Computed values

HSE gives the AlLiSi2O6(001) surface in C2/c, No. 15 (d_slab = 4.9 Å) an electron affinity of 2.84 eV.
r²SCAN gives the BiCa2F(001) surface in P2_1/c, No. 14 (d_slab = 13.8 Å) an electron affinity of 2.03 eV.
TM gives a neutral Al vacancy (site 2 of 2) in ZnAl4O7 in C2/c (48-atom cell) (remark: doubtful) a net spin moment of the cell of 1 μB and a largest spin moment on one atom of 0.631 μB.
GGA-PBEsol predicts that an antimony dopant on a sulfur site (SbS) (site 1 of 3) in LuLa3BeS7 in P6_3, No. 173 (1 of 14 replaced) has a net spin moment of the cell of 0.944 μB and a largest spin moment on one atom of 0.227 μB.
r²SCAN+rVV10 predicts that the CuMgP(11-20) surface in P6_3mc, No. 186 (d_slab = 5.9 Å) (remark: doubtful: the cells may differ in a second way, such as a distortion that only some of them made, so their differences needn't come from the stated change) has an electron affinity of 3.36 eV.
GGA-PBEsol predicts that a neutral F interstitial in SnTe in P-3m1 (36-atom cell, Te-rich) (remark: doubtful) has a formation energy of -2.49 eV.
GGA-PBEsol gives the CaBaTe4(100) surface in P4/nbm, No. 125 (d_slab = 3.4 Å) an electron affinity of 3.73 eV.
r²SCAN predicts that a phosphorus dopant on a sulfur site (PS) (next to 1 Ca and 5 Sr) in CaSr3S4 in Cmmm, No. 65 (1 of 16 replaced) (remark: doubtful: two programs disagree under PBEsol) has a largest spin moment on one atom of 0.631 μB.
r²SCAN+D4 gives the Zn3Au2(100) surface in Fdd2, No. 43 (d_slab = 9.2 Å) a calculated band gap of 0.00 eV.
HSE gives a (001)-oriented film of PdPtMg3 (~9 Å thick ({110} of the parent tetragonal lattice), outermost Mg replaced by Li) a density of states within about 0.2 eV of the Fermi level of 0.280 states/eV per atom.
r²SCAN predicts that a neutral yttrium-on-indium antisite defect (YIn) (site 3 of 3) in In3Sc2Y3N8 in Cm, No. 8 (supercell size: 32 atoms, reference: pure elements) has a formation energy of -3.92 eV.
GGA-PBEsol predicts that a carbon dopant on a boron site (CB) in Co2RuHfB in P2/m, No. 10 (1 of 6 replaced) has a net spin moment of the cell of 4.615 μB and a largest spin moment on one atom of 0.441 μB.
r²SCAN gives a neutral missing gallium atom (VGa) (next to 3 P and 1 Sb) in Ga5P4Sb in I-4, No. 82 (supercell size: 30 atoms, reference: pure elements) a formation energy of 3.87 eV.
HSEsol gives a (11-20)-oriented film of CuScO2 (t ≈ 10 Å, outermost Sc atoms replaced with Y) an ionization energy of 3.99 eV.
r²SCAN predicts that Pb substituting for Pt in L11 PtCu in R-3m (1 in 16) has a substitution energy of 1.53 eV.
r²SCAN+D3(BJ)-ATM predicts that a neutral K interstitial in KLuW2O8 in C2/c (24-atom cell, from the pure elements) has a formation energy of 2.34 eV.
GGA-PBEsol predicts that an aluminum dopant on a gallium site (AlGa) (site 3 of 4) in Ga2AsSb in Pmn2_1, No. 31 (1 of 16 replaced) has a substitution energy of -0.09 eV.
HSE predicts that a (0001)-oriented film of In3Ir2 (thickness ≈ 11 Å) has a work function of 4.37 eV.
GGA-PBEsol gives the CuMg2Ca2(11-20) surface in R-3m, No. 166 (d_slab = 10.4 Å) a surface energy of 0.71 J/m².
HSE gives Nb4Ta3CN6 in I4mm, No. 107 a formation energy of -1.00 eV per atom.
GGA-PBEsol gives the In5Ag4(100) surface in C2/m, No. 12 (d_slab = 10.0 Å) (remark: doubtful) a density of states within about 0.2 eV of the Fermi level of 0.388 states/eV per atom.
PBEsol+DMFT gives a (010)-oriented film of TaCr2MnO8 (ca. 10 Å thick, in the ordered crystal's own setting, outermost O sites occupied by S) (remark: doubtful: the cells may differ in a second way, such as a distortion that only some of them made, so their differences needn't come from the stated change) a largest lasting moment of a d shell in the paramagnet of 3.640 μB and a largest instantaneous moment of a d shell of 3.759 μB.
HSE12s gives a neutral missing cobalt atom (VCo) in Pd6CoMn in P4/mmm, No. 123 (simulation box of 32 atoms) (remark: doubtful: the run may have ended in a false, metastable or unconverged electronic or spin state) a density of states within about 0.4 eV of the Fermi level of 0.401 states/eV per atom, a spin polarisation near the Fermi level of -42.68 % and a net spin moment of the cell of 32.42 μB.
GGA-PBEsol predicts that a neutral Y interstitial in FrY2F7 in Cmmm (30-atom cell) has a net spin moment of the cell of 1 μB and a largest spin moment on one atom of 0.192 μB.